r2SCAN run on NiTe5 [P2/m] finished: N(E) within ~0.4 eV of E_F = 0.434 states/eV per atom, maximum zone-centre vibrational frequency of the computational cell = 210.4 cm^-1
r2SCAN run on W10CuAg [Immm] finished: N(E) within ~0.4 eV of E_F = 0.773 states/eV per atom, maximum zone-centre vibrational frequency of the computational cell = 207.3 cm^-1, ΔE_mix vs. Cmmm W5Ag and Cmmm W5Cu = 0.275 meV per atom
r2SCAN run on Dy4Ni4BiSb3 [P-43m] (remark: doubtful) finished: N(E) within ~0.4 eV of E_F = 1.346 states/eV per atom
rev-vdW-DF2 run on PtPbSe [Pca21] finished: N(E) within ~0.4 eV of E_F = 0.240 states/eV per atom
WC run on TaIr5 [P2/m] finished: N(E) within ~0.4 eV of E_F = 0.678 states/eV per atom
TASK run on MgSn2Bi2 [Cmc21] (remark: doubtful) finished: N(E) within ~0.4 eV of E_F = 0.365 states/eV per atom
r2SCAN run on Hf4Si3Ge [Pm] finished: N(E) within ~0.4 eV of E_F = 0.251 states/eV per atom, maximum zone-centre vibrational frequency of the computational cell = 409.9 cm^-1, ΔE_mix vs. Pnma HfSi and Pnma HfGe = 4.671 meV per atom
BEEF-vdW run on ordered LaSn0.5Ge0.5 [Pm] finished: N(E) within ~0.4 eV of E_F = 0.831 states/eV per atom
r2SCAN run on Sc6Sb2PS3 [C2/m] finished: N(E) within ~0.4 eV of E_F = 0.413 states/eV per atom, maximum zone-centre vibrational frequency of the computational cell = 314.5 cm^-1
BEEF-vdW run on YPt2Pd [Cmmm] finished: N(E) within ~0.4 eV of E_F = 0.691 states/eV per atom
LDA run on InBiO4 [C2/c] finished: N(E) within ~0.4 eV of E_F = 0.390 states/eV per atom
r2SCAN+D3(BJ) run on La2Pt4Zn3Ag [C222] finished: N(E) within ~0.4 eV of E_F = 0.407 states/eV per atom, ΔE_mix vs. I4/mmm LaPt2Zn2 and I4/mmm LaPt2Ag2 = 8.108 meV per atom